r2SCAN+rVV10 predicts that monoclinic BiGa (C2/m) has a spectral width of the hyperbolic regime of 0.00 eV and an absorptive part ε_2 of the interband dielectric function averaged from 800 to 2500 nm of 39.
r²SCAN predicts that Ti3Co5B2 (P4/mbm) has an EFG V_zz (B) of -0.18 ×10²¹ V/m², a quadrupole asymmetry parameter for boron of 0.31, a B quadrupolar coupling magnitude of 0.180 MHz and a highest zero-field quadrupole resonance frequency of the B nuclei of 0.091 MHz.